DFT results

[DFT (r2SCAN)] (310)-oriented orthorhombic DyAlWO6 surface (Pna21, no. 33): surface energy per unit area = 1.06 J/m²
[r²SCAN, for the best-conducting or the mean polarisation] tetragonal Sr2FeMoO6 (I4/m, no. 87): lowest plasmon energy for the most conductive or the average polarisation = 1.27 eV
[DFT (r2SCAN)] tetragonal Be2H2Se (I-42d, no. 122): calculated E_g (direct) = 4.73 eV
[r²SCAN+rVV10] rhombohedral Li2BiSbSe2S2 (R-3m, no. 166): D_calc = 5.34 g/cc, formation energy ΔE_cp relative to the most competing phases = 24 meV per atom, atomization energy per atom = 3.29 eV/atom